We ran DFT (r2SCAN) on cubic trihafnium tetranitride (space group I4̄3d) (-3% uniaxial strain along [110]) (remark: without LO-TO splitting) and found that its ω_max(Γ) is 713 1/cm. We ran DFT (LDA) on wurtzite beryllia (+2% biaxial strain in the (10-10) plane) and found that its theoretical lowest direct band-gap energy E_dir is 7.498 eV. In the lab, unstrained BeO (P63mc) shows a band gap of 10.6 eV. We ran DFT-PBEsol on ordered Mg₀.₇₅Hg₀.₂₅S (space group P4̄3m) and found that its static dielectric constant ε_0 is 8.8. When MgCd₂Se₂Te (space group Cm) is calculated with WC, the average volume per atom is 30.2 A^3/atom.